Calculated properties

| formula | space group | case | method | surface energy per unit area [J/m²] |
|---|---|---|---|---|
| ZrW2N4 | Cc | (010) surface | r2SCAN meta-GGA | 2.93 |